{"compound": "Zn3S2Te", "space_group": "No. 186", "method": "DFT (PBEsol)", "remark": "doubtful: the gap is so narrow that the bands may be inverted", "conduction-band effective mass [m0]": 0.11}
{"compound": "HgCd3STe3", "space_group": "P3m1", "method": "DFT (PBEsol)", "compression modulus [GPa]": 44}
{"compound": "Li2InGaSe4", "space_group": "No. 82", "system": "+3% uniaxial strain along [001]", "method": "DFT (PBEsol)", "calculated energy band gap [eV]": 1.84}
{"compound": "W8Al3C", "space_group": "P422", "method": "MS-PBEl", "electronic density of states near the Fermi level (within about 0.4 eV) [states/eV per atom]": 0.617}
{"compound": "MgTiF6", "space_group": "No. 225", "method": "DFT (LDA)", "remark": "doubtful", "conduction-band effective mass [m0]": 5.26}
{"compound": "Ir7Rh", "space_group": "Fm-3m", "method": "PET-OMat-S (machine-learned potential)", "volume per atom [Å³ per atom]": 14.4}
{"compound": "MgBeZn2S4", "space_group": "No. 156", "method": "HISS+SOC", "calculated energy band gap [eV]": 4.51}
{"compound": "LiCaCoH6", "space_group": "No. 216", "method": "DFT (PBEsol)", "min. optical phonon freq. at Γ (imag. as negative) [cm^-1]": 198.2, "ε∞ (isotropic average)": 4.584, "long-wavelength refractive index n∞ averaged over polarisation directions": 2.141, "optical birefringence (extraordinary minus ordinary)": 0.000}
{"compound": "Sc3HfN4", "space_group": "No. 65", "method": "DFT (PBEsol)", "enthalpy of formation [eV atom⁻¹]": -2.10}
{"compound": "CaAgCuSi2", "space_group": "No. 119", "system": "at 1.5 GPa", "method": "hybrid DFT (HSE06)", "volume per atom [Å³ per atom]": 17.5}
{"compound": "ZnCu3O4", "space_group": "No. 221", "method": "r²SCAN+D3(BJ)", "enthalpy of formation [eV atom⁻¹]": -0.82}
{"compound": "KICl", "space_group": "No. 8", "method": "HISS", "volume per atom [Å³ per atom]": 42.1}
{"compound": "Fe6Co4NiPt", "space_group": "No. 12", "method": "PBEsol+DMFT", "largest persistent d-electron local moment in the paramagnet [μB]": 2.321, "maximum instantaneous local moment of a d shell [μB]": 2.626}
{"compound": "Sr2Fe2OS2Cl2", "space_group": "No. 139", "system": "+1% uniaxial strain along [001]", "method": "r²SCAN+rVV10", "net magnetic moment μ [Bohr magnetons per atom]": 0.89}
{"compound": "stannite Ag2CdSnSe4", "method": "DFT (r2SCAN)", "enthalpy of formation [eV atom⁻¹]": -0.41, "observed": "Ag2CdSnSe4 (orthorhombic, Cmc21): formation enthalpy = -300.8 kJ/mol (298 K, EMF)"}
{"compound": "GaTaO4", "space_group": "Cmmm", "method": "PET-OMat-S (machine-learned potential)", "compression modulus [GPa]": 180}